Simulation summary

single Ag atom on unsupported 1H-phase MoSe2 monolayer with a Mo vacancy and three of the Se atoms bonded to it also missing, cut from the upper face, adsorption site on approach from below by r²SCAN+rVV10 -> net Bader charge of Ag 0.16 e, Hirshfeld-partitioned spin magnetization on Ag 0.03 Bohr magnetons, total magnetization 1 Bohr magnetons, closest Ag–Se distance 2.74 Å, closest Ag–Mo distance 2.79 Å
TiAlN2 (I41/amd), silver on the nitrogen site, alloy with an ordered atomic arrangement by r²SCAN -> Ag Bader charge -1.07 e, atomic magnetic moment of silver 0.0 Bohr magnetons, defect relaxation volume 17.4 Å³, nearest Ag–Al separation 2.26 Å, nearest Ag–Ti separation 2.35 Å, nearest Ag–N separation 2.71 Å
Mo2N (I41/amd), migration of the silver interstitial by r²SCAN -> Q_Bader(Ag), lowest-energy state -0.54 e, m_Ag, lowest-energy state 0.0 Bohr magnetons, defect-induced volume change upon relaxation, lowest-energy state 20.5 Å³, minimum Ag-Mo distance in the ground state 2.40 Å, minimum Ag-N distance in the ground state 2.84 Å
W2C (P-31m), silver interstitial defect by r²SCAN -> Ag Bader charge -0.18 e, atomic magnetic moment of silver 0.0 Bohr magnetons, defect relaxation volume 15.5 Å³, nearest Ag–C separation 2.30 Å, nearest Ag–W separation 2.53 Å
an extra Ag atom in amorphous As2Se3, charge -1, mean over cells' lowest sites by r²SCAN (remark: a learned potential made the glass; the guest binds to a flaw of the glass in some cells) -> net Bader charge of Ag 0.32 e, total magnetization 0 Bohr magnetons
Ta (Im-3m), Ag on Ta's site at the coherent twin boundary on (112), after sliding sideways from the ideal structure by r²SCAN -> Bader charge on Ag at the site closest to the fault plane -1.01 e, distance between silver and its closest atom, for Ag on the site nearest the fault plane 2.868 Å, Q_Bader(Ag), far from the fault -1.04 e, dNN(Ag) far from the fault 2.907 Å, V_rel (far from the fault) -1.2 Å³
TaSi2 (P6222), silver on the tantalum site by r²SCAN -> Ag Bader charge -0.14 e, atomic magnetic moment of silver 0.0 Bohr magnetons, defect relaxation volume 3.3 Å³, nearest Ag–Si separation 2.64 Å, nearest Ag–Ta separation 3.24 Å
Ag_i in amorphous Na2Si2O5, q = 0, cell-to-cell mean by r²SCAN (remark: a learned potential made the glass) -> Bader charge of Ag at the transition state of migration 0.23 e, total magnetization at the diffusion saddle point 1 Bohr magnetons, closest-atom distance from Ag in the transition-state configuration for migration 2.20 Å, transition-state strain energy of the glass matrix for migration 1.08 eV
Ag_i in amorphous Ta2N, largest-void insertion with ionic relaxation, mean of the per-site values by r²SCAN (remark: a learned potential made the glass) -> Bader partial charge of silver at rest, not at the saddle point -0.75 e, volume assigned to silver at rest by Bader partitioning of the charge density 18.7 Å³, magnetic moment of Ag at rest (not at a saddle point) 0.0 Bohr magnetons, distance from Ag to its nearest neighbor at rest 2.53 Å
Ti2AlC (P63/mmc), Ag on Ti's site by r²SCAN -> Ag Bader charge -0.63 e, atomic magnetic moment of silver 0.0 Bohr magnetons, defect relaxation volume 1.7 Å³, nearest Ag–C separation 2.42 Å, nearest Ag–Al separation 2.70 Å, nearest Ag–Ti separation 3.08 Å
TiSi2 (Fddd), migration of the silver interstitial, a is the shortest and c the longest lattice vector by r²SCAN -> Q_Bader(Ag), lowest-energy state -1.39 e, m_Ag, lowest-energy state 0.0 Bohr magnetons, defect-induced volume change upon relaxation, lowest-energy state 28.2 Å³, minimum Ag-Si distance in the ground state 2.28 Å, minimum Ag-Ti distance in the ground state 2.65 Å
one Ag atom on free-standing pristine monolayer h-BN, where it lands by r²SCAN+rVV10 -> net Bader charge of Ag 0.00 e, Hirshfeld-partitioned spin magnetization on Ag 0.84 Bohr magnetons, total magnetization 1 Bohr magnetons, closest Ag–N distance 2.73 Å, closest Ag–B distance 3.07 Å
Ag_i in amorphous W2N, largest-void insertion with ionic relaxation, mean of the per-site values by r²SCAN (remark: a learned potential made the glass) -> Bader partial charge of silver at rest, not at the saddle point -0.01 e, volume assigned to silver at rest by Bader partitioning of the charge density 16.2 Å³, magnetic moment of Ag at rest (not at a saddle point) 0.0 Bohr magnetons, distance from Ag to its nearest neighbor at rest 2.31 Å